Calculations on HfTiGe [P-62m, no. 189] with r2SCAN yield an absolute value of the nuclear quadrupole coupling constant of titanium of 10.7 MHz and a position of the highest-frequency peak in the titanium NQR spectrum of 2.17 MHz.

Calculations on SrMgAuZn2 [Imm2, no. 44] with r2SCAN yield an unscreened free-carrier plasma energy ħω_p of 5.93 eV, a smallest principal value of unscreened ħω_p of 5.59 eV, a first (lowest) plasmon energy of 9.87 eV, a plasmonic figure of merit −ε′/ε″ at 633 nm of 1.9, an absorptance averaged over the solar spectrum in the opaque limit of 25 % and a fraction of daylight transmitted by a 10-nm-thick film of 43 %.

With r2SCAN, we obtain for CsY2Ag3S5 [Cmcm] a r2SCAN band gap without spin-orbit coupling of 2.01 eV.

Calculations on LaTeF [P-6m2, no. 187] with r2SCAN yield an elastic constant C11 of 134 GPa, an elastic constant C12 of 65.0 GPa, an elastic constant C13 of 36.6 GPa, an elastic constant C33 of 123 GPa and an elastic constant C44 of 38.7 GPa.